First-principles data

Compound	Symmetry	Case	Method	Remark	Substitution energy E_sub [eV]
SnSi3CGe3	Pmm2	Ga substituting for Sn (Ga_Sn), substitution level 1/4	DFT-PBEsol	-	-0.8
GeSi5C5Sn	R3	B substituting for Si (B_Si) (site 2 of 3), substitution level 1/10	DFT (r2SCAN)	-	1.6
MgZnO2	P3m1	Fe substituting for Zn, 1 in 9	RPBE	doubtful: it includes the strain energy of another functional's geometry	1.3
cobalt nickel silicide (CoNi3Si8)	Cmmm	Ag substituting for Ni (Ag_Ni) (site 1 of 2), substitution level 1/6	DFT-PBEsol	-	3.5
trigonal Se	P3221	Bi substituting for Se, 1 in 27	DFT-PBEsol	doubtful	-0.1
titanium vanadium silicide (TiVSi4)	P2_1/m	Cr substituting for vanadium (Cr_V), substitution level 1/4	PET-OMat-S (machine-learned potential)	-	0.8
W2Nb2CN3	Pm	Mn substituting for W (Mn_W) (next to 2 C and 4 N), substitution level 1/6	DFT-PBEsol	-	0.4
barium strontium platinum antimonide (Ba2SrPt3Sb3)	R32	Sn substituting for Sb (Sn_Sb), substitution level 1/12	PET-OMat-S (machine-learned potential)	-	0.5
TiRuTe	F-43m	Sb substituting for Te, 1 in 8	PET-OMat-S (machine-learned potential)	-	0.2
Ir-Rh-Al compound IrRh2Al3	C2/m	Cd substituting for Al (Cd_Al) (next to 2 Ir and 6 Rh), substitution level 1/12	DFT (LDA)	doubtful	2.2
Na-Ag-In compound Na3AgIn2	Fd-3m	Cd substituting for Ag (Cd_Ag), substitution level 1/4	rev-vdW-DF2	doubtful: it includes the strain energy of another functional's geometry	0.0
ordered Ge1.5Si1.5N4	R-3m	Sb substituting for Si (Sb_Si), substitution level 1/6	DFT-PBE	doubtful: it includes the strain energy of another functional's geometry	7.0
ordered SnS1.5Te0.5	P3m1	I substituting for Te (I_Te), substitution level 1/4	PBE+D3(BJ)	-	-0.9
Sn2GeSe6	P-3m1	Bi substituting for Sn (Bi_Sn), substitution level 1/8	r2SCAN+D3(BJ)	-	1.1
ordered PtGe0.5Si0.5	Pmn2_1	Ga substituting for Ge (Ga_Ge), substitution level 1/8	PET-OMAD-S (machine-learned potential)	-	-0.5
titanium tin selenide (TiSnSe4)	P3m1	Al substituting for Sn (Al_Sn), substitution level 1/4	vdW-DF-cx	doubtful: it includes the strain energy of another functional's geometry	-1.0